Simulation summary

transition-state theory on r2SCAN-D4//PBE0-D3(BJ) run on gas-phase reaction Rh(acac)(C2H4)2 + H2 → RhH(C2H4)2 + Hacac, acac: acetylacetonato (remark: not checked against measurements; the saddle lies below the separated products; oxidative addition wasn't searched) finished: log10 of the pseudo-first-order rate coefficient (s⁻¹) at 200 °C under 100 Pa of the co-reactant = -7.6, log10 of the pseudo-first-order rate coefficient (s⁻¹) at 300 °C under 100 Pa of the co-reactant = -5.5, log10 of the pseudo-first-order rate coefficient (s⁻¹) at 400 °C under 100 Pa of the co-reactant = -4.0
HSE06-D3(BJ)//r2SCAN+rVV10 run on α-cristobalite SiO2(101) with 4.9 single silanols per nm², reaction Zn-O-H* + HfCl4 → Zn-O-HfCl3* + HCl (next cycle's ligand exchange; following O-H* + ZnMe2 → O-ZnMe* + CH4 and then O-ZnMe* + H2O → O-Zn(OH)* + CH4; the grafted Zn is bonded to one O and one OH of the surface), 1.63 nm² cell (remark: not checked against measurements) finished: pre-reaction adsorption energy, negative when bound = -2.08 eV, energy change on going from the separated reactants to the separated products = -0.43 eV, reaction energy excluding product desorption (separated reactants to adsorbed products) = -0.76 eV, ΔE_des of the gaseous product = 0.32 eV
HSE06 on r2SCAN geometries run on a-In-Ga-O (cation ratio In:Ga = 2:1), O atom (bonded to 4 In; 3.55 Å from the defect) at interstitial H (charge +1; as a hydroxyl; nearest metals In at 2.6 Å, In at 2.6 Å, In at 2.9 Å, In at 3.2 Å and Ga at 3.4 Å) (remark: such values missed their lab check; a learned potential made the glass) finished: nuclear quadrupole coupling constant C_Q of ¹⁷O = -2.30 MHz
scalar-relativistic PBE0 run on isolated neutral O–Mo atom pair, lowest electronic state found, relative to the separate atoms (remark: not checked against measurements) finished: E_int at R = 0.15 Å = 11007.6 eV, E_int at R = 0.2 Å = 6469.0 eV, E_int at R = 0.25 Å = 4067.4 eV, E_int at R = 0.3 Å = 2657.9 eV, E_int at R = 0.35 Å = 1803.6 eV, E_int at R = 0.4 Å = 1269.4 eV
ωB97M-V//r2SCAN+rVV10 run on H₂O on the 2×1 reconstructed Ge(100) surface terminated by one H per dimer atom, coverage 0.78 per nm², intact (remark: not checked against measurements) finished: adsorption energy, defined as E(adsorbate/surface) − E(surface) − E(free adsorbate) = -0.27 eV
rev-vdW-DF2 run on reaction Ni(PF3)4* → Ni(PF3)3* + PF3* on Al/Ni-terminated NiAl(110) precovered with 4.9 Al(CH3) per nm², 1.64 nm² cell (remark: this method missed its lab check on clean surfaces' barriers; only an estimate, as no saddle converged) finished: activation energy from the adsorbed reactant = 0.76 eV, transition-state energy relative to the separately adsorbed products = 1.79 eV
PBEsol on rescaled r2SCAN geometries run on WSi2 [I4/mmm], B trapped at a vacancy of W, B next to 4 Si and 3 W, including the vacancy's formation, B taken from α-rhombohedral B, removed W referred to the pure element (remark: not checked against measurements; vacancy energies converge slowly with the cell's size in this crystal) finished: solution energy without ZPE correction = 5.10 eV
RPBE//rev-vdW-DF2 run on SiBr₄/HfSi(210) (Si termination, lattice parameters b < c < a) (remark: the same calculation in rev-vdW-DF2 missed its lab check) finished: energy of adsorption (negative = exothermic) = 0.11 eV, formation energy (gas-phase references: HBr, SiH₄, H₂) = -2.52 eV
rev-vdW-DF2 run on an adatom of Ag on free-standing monolayer 2H-WS2 (remark: such values missed their lab check) finished: transition level ε(1+/0) measured from the VBM = 0.67 eV, donor ionization energy (1+/0) = 1.20 eV, vacuum-referenced (+1/0) charge transition level = -5.26 eV, acceptor ionization energy (0/1−) = 1.97 eV, transition level ε(0/1−) measured down from the CBM = -0.11 eV, vacuum-referenced (0/-1) charge transition level = -3.95 eV
ωB97X-D3(BJ) run on gaseous ZnEt(SH)⁺, doublet, cation of: ethyl(sulfanyl)zinc finished: Zn partial atomic charge (Hirshfeld) = 0.65 e, sum of Hirshfeld atomic charges over the CH2CH3 ligand = 0.38 e, Hirshfeld partial charge of the hydrosulfido ligand = -0.03 e, Hirshfeld spin population on the Zn atom = 0.15, Hirshfeld spin population on the ethyl ligand = 0.72, Hirshfeld spin population on the sulfanyl ligand = 0.13
RPBE//r2SCAN+rVV10 run on H-covered Si₀.₇₅Ge₀.₂₅(001)-(2×1) under −1.0% epitaxial strain, commensurate with Si, reaction SiH4(g) + H* → SiH3* + H2(g) (exchange with a surface group; the molecule's Si atom gives one of its own H atoms to the leaving group, and takes the surface's) at a surface Si atom, 2.36 nm² cell (remark: not checked against measurements; one random arrangement of the alloy) finished: E_a from the adsorbed state = 2.34 eV, transition-state energy relative to the separated reactants = 2.52 eV, reverse reaction barrier relative to the adsorbed product state = 2.51 eV, overall energy barrier including desorption (largest rise from any state to a later one) = 2.52 eV
HSE06 ΔSCF on r2SCAN geometries run on amorphous In-Ga-Zn-O (In:Ga:Zn = 5:1:6), metal atom (of those within 4 Å) whose 1s level changes most at an O vacancy (charge +2) (remark: not checked against measurements; a learned potential made the glass; without the cell's charged background, about 0.2 eV higher per unit of positive charge; some sites aren't minima in HSE06; some sites include a lasting rearrangement of the glass) finished: average In 3d binding energy shift for 8 sites occupied by In, with respect to the In average in the defect-free film = 0.39 eV, lower end of the range of In 3d binding-energy shifts ΔE_b at 8 In sites (zero at the In mean of the film without defects) = 0.07 eV, E_b(In 3d, highest of 8 In sites) − E_b(In 3d, defect-free film mean) = 0.70 eV, average In 3d binding energy shift of the 4 In atoms coordinated by 4 O, with respect to the In average in the defect-free film = 0.48 eV, average In 3d binding energy shift of the 3 In atoms coordinated by 5 O, with respect to the In average in the defect-free film = 0.35 eV
r²SCAN run on an O vacancy near the interface of amorphous HfO2 on amorphous In3GaZn2O8, 0.4 Å into the amorphous HfO2 from interface 1, at a site bonded to 2 Hf + 1 In + 1 Zn, Fermi level at the VBM of amorphous In3GaZn2O8, against O2 molecules (remark: one site in one model; includes a wider rearrangement of the stack; not converged with the cell's size; a lower structure may be missing; not checked against measurements) finished: E_form(q = +2) = 1.70 eV
transition-state theory on r2SCAN+rVV10 run on Mo(110), with half a layer of O in threefold hollows (2×1), Mo(CO)6 adsorbed, 1.12 nm² cell, gas at 10 Pa (remark: not checked against measurements) finished: base-10 logarithm of the equilibrium fractional coverage of the intact adsorbate at 250 °C, without reactions = -6.5
r2SCAN+rVV10 run on TiO₂ in non-crystalline form, reaction Ti-O + H2O → Ti-OH + H-O of one molecule with one Ti-O bond, at one 1.88 Å bond picked for a low transition state, with the attacked Ti bonded to 5 O, and the leaving O to 3 Ti at angles of 101° and 127° to the bond, with the molecule beside it, before it reacts (remark: a learned potential made the glass; other bonds change too) finished: separation between the Ti under attack and the departing O = 1.88 Å, distance from the molecule-derived O to the attacked Ti site = 2.30 Å, distance between the attacking molecule's oxygen and the transferring hydrogen = 0.98 Å, distance between the leaving O and the transferred H = 2.59 Å
ωB97M-V//ωB97X-D3(BJ) run on the gas-phase dissociative ionization e⁻ + InCl3(NCMe) → InCl3⁺ + MeCN + 2 e⁻, NCMe: acetonitrile (remark: not checked against measurements) finished: thermodynamic threshold energy at 0 K = 11.95 eV